Simulation summary

With LAK on r2SCAN geometries, we obtain for an In atom (bonded to 6 O; 4.00 Å from the defect) at an O vacancy (charge +2; the missing O was bonded to 1 In and 3 Zn; nearest metals Zn at 1.9 Å, Zn at 2.1 Å, In at 2.2 Å, Zn at 2.5 Å and Zn at 3.6 Å) in In-Ga-Zn oxide (amorphous, 1:1:4 metal atomic ratio) (remark: such values missed their lab check, which had only other elements; a learned potential made the glass) a ¹¹⁵In quadrupolar coupling constant C_Q of -129 MHz.

With transition-state theory on r2SCAN+rVV10, we obtain for the etch step (*O)3HfF + HF(g) → (*O)2HfF2···*OH (HF adding across the Hf-O back bond; Hf in place of the reacting Si atom) on α-cristobalite SiO<sub>2</sub>(101) surface with 4.9 single silanols/nm² (1.63 nm² cell) (remark: this method missed its lab check on barriers; a lower path may exist) a common logarithm of the rate coefficient in s⁻¹ for crossing the barrier from the adsorbed state at 25 °C of 6.3, a common logarithm of the rate coefficient in s⁻¹ for crossing the barrier from the adsorbed state at 250 °C of 9.2 and a common logarithm of the rate coefficient in s⁻¹ for crossing the barrier from the adsorbed state at 600 °C of 10.8.

With LDA, we obtain for O-deficient t-ZrO<sub>2</sub> (P42/nmc) with 3.12% of O sites vacant and uncompensated (clamped to the polar phase's (001) plane at 0% biaxial strain, in its own lowest orientation, Zr32O62 cell) (remark: not checked against measurements) a calculated bandgap energy (counting any defect levels) of 0.95 eV.

With transition-state theory on optB88-vdW//r2SCAN+rVV10, we obtain for MoO2Br2 adsorbed on a full inhibitor layer of acetic acid (bound by AcOH + NH2* → C2H3O2* + NH3; 4.3 per nm²) on amorphous Si<sub>3</sub>N<sub>4</sub> surface with 4.3 NH<sub>2</sub> nm⁻² and 4.3 NH nm⁻² (1.16 nm² cell, gas at 10 Pa) (remark: not checked against measurements; one patch of a glass that a learned potential made; the slab has a lower form; with estimated vibrations) a log10 of the fractional coverage of physisorbed or chemisorbed intact molecules in equilibrium with the gas at 400 °C, not counting reactions of -6.0.

Calculations on the reaction Hf* + 4 F* + HCl(g) → Hf vacancy + HfF3Cl(g) + HF(g) at a top Hf atom (originally bonded to already come out onto the surface, 6.3 Å from its site, and has 6 F) on F-terminated m-HfO<sub>2</sub>(-111) (18.3 F nm⁻²) (in a rebuilt form of the surface, 1.31 nm² cell) with HSE06-D3(BJ)//r2SCAN+rVV10 (remark: r2SCAN+rVV10 missed its lab check on which materials etch; the surface has many rebuilt forms, and lower ones may exist; the surface is metastable, as it has a lower form) yield an overall reaction energy per removed atom of 2.76 eV.

Calculations on InGaZnO4 (R3m) with Hf on 25% of the In sites (3.1×10²¹ cm⁻³) (crystal with Ga and Zn in separate layers, periodic array of neutral dopants, at the undoped r2SCAN lattice, no spin-orbit coupling) with r2SCAN (remark: not checked against measurements) yield a mean energy E<sub>d</sub> − E<sub>v</sub> of the Hf-derived d level within the conduction band of 5.32 eV, a minimum energy E<sub>min</sub> of the Hf d-derived band in the CB (vs. VBM) of 4.22 eV, a top of the Hf d states in the conduction band, measured from the valence band maximum of 6.73 eV, an occupied fraction of the conduction-band hafnium d level of 0.0 % and a Hf-projected weight of the Hf d resonance in the conduction band of 48 %.

With PBEsol ΔSCF on r2SCAN+rVV10 geometries, we obtain for a C atom (bonded to 3 C and Ru; one of 2 alike) of intact adsorbed Ru(EtCp)2 on bare monoclinic-phase ZrO<sub>2</sub> (-111) substrate (coverage 0.75 per nm²) (remark: its lab check passed, but had no case like this) an E<sub>B</sub>(C 1s) (adsorbate-free surface E<sub>vac</sub> = 0, calibrated to one experimental line) of 290.22 eV.

With r2SCAN with half a core hole, we obtain for an O atom (neighbours Zn at 1.96 Å (which has 4 O), In at 2.08 Å (4 O), In at 2.13 Å (5 O), In at 2.46 Å (5 O); 2.51 Å from the defect) at an O vacancy (charge +2; the missing O was bonded to 1 In, 1 Ga and 1 Zn; nearest metals Ga at 2.0 Å, Zn at 2.1 Å, In at 2.3 Å, Ga at 2.6 Å and Ga at 3.3 Å) in reduced-density amorphous InGaZnO<sub>4</sub> (ρ = 5.53 g cm⁻³) (remark: such values missed their lab check; a learned potential made the glass; includes a lasting rearrangement of the glass) an O K-edge XAS onset shift vs. the same atom in the defect-free structure of -0.46 eV and an O K-edge XANES centroid shift (same atom, with defect minus without) of -0.36 eV.

With r2SCAN+rVV10, we obtain for antipolar orthorhombic (Pbca) ZrO2 with Ti on 6.25% of the cation sites (stress-free, one quasi-random Zr30Ti2O64 cell) (remark: not checked against measurements) a relative energy (polar Pca2_1 phase = 0) of -10.3 meV per formula unit.

Calculations on an ordered monolayer of the amine C12H27N (R-NH2 → RNH2*, R = dodecyl) on pristine (001) facet of monoclinic-phase WO<sub>3</sub> (3.69 molecules per nm², 2 per cell) with rev-vdW-DF2 (remark: this kind of calculation missed its lab check) yield a coating thickness t (highest atom of the surface before coating to highest atom of the monolayer, H ignored) of 9.8 Å.

Calculations on a Cl atom (in Cl3Mo; bonded to Mo, and to 2 Mo of the surface) of the adsorbed product of the step MoCl4* → MoCl3* + Cl* (earlier: MoCl5 dissociates at its bond to Cl) on bare Mo(110) (coverage 0.89 per nm²) with r2SCAN ΔSCF on r2SCAN+rVV10 geometries (remark: its lab check passed, but had no case like this; the product may have lower forms) yield a Cl 2p3/2 core-electron binding energy (CEBE) from E<sub>F</sub> on a scale anchored to one measured line of 199.16 eV.

Calculations on CH<sub>2</sub>C(O)CH<sub>2</sub>O* + O* -> CH<sub>2</sub>C(O)CHO* + OH* on Cu (111) with harmonic transition-state theory on optB88-vdW//rev-vdW-DF2 (remark: the same calculation in rev-vdW-DF2 missed its lab check on barriers) yield a log10 k<sub>fwd</sub> (s⁻¹ per site, unit coverages) at 200 °C of 2.4, a log10 k<sub>fwd</sub> (s⁻¹ per site, unit coverages) at 300 °C of 4.3, a log10 k<sub>fwd</sub> (s⁻¹ per site, unit coverages) at 400 °C of 5.6 and a log10 of the site-normalized backward rate constant in s⁻¹ at unit coverages, 300 °C of 1.0.

With r2SCAN+rVV10//rev-vdW-DF2, we obtain for conversion of the ring species cyclo[C(CHCH)CHCHCHCHCH]* to cyclo[C(CHC)CHCHCHCHCH]* with release of H* onto Ru(10-15) (remark: not checked against measurements) a surface reaction energy ΔE, each adsorbate in its own cell of -0.52 eV.

Calculations on silver in an interstitial position in cubic TiN (Fm-3m) with r2SCAN (remark: not checked against measurements) yield a dissolution energy of Ag, referenced to bulk Ag of 12.66 eV.

With r2SCAN-D4//PBE0-D3(BJ), we obtain for the gas-phase reaction TaI5 + SiH4 → TaHI4 + SiH3I (remark: not checked against measurements) a single-step enthalpy of the transition state relative to separated reactants at 298 K of 65.8 kJ/mol.

With HSE06 on r2SCAN geometries, we obtain for an O atom (neighbours Ga at 1.86 Å (which has 4 O), Ga at 1.96 Å (4 O), In at 2.27 Å (5 O), In at 2.57 Å (6 O); 2.08 Å from the defect) at an O vacancy (charge 0; the missing O was bonded to 1 In, 2 Ga and 1 Zn; nearest metals In at 1.7 Å, Ga at 2.0 Å, Zn at 2.1 Å, Ga at 2.2 Å and In at 3.7 Å) in In-Ga-Zn oxide (amorphous, 3:1:2 metal atomic ratio) (remark: such values missed their lab check; a learned potential made the glass; it may ionize in a larger cell) a nuclear quadrupole coupling constant C_Q of ¹⁷O of 5.29 MHz and a η (EFG) of 0.16.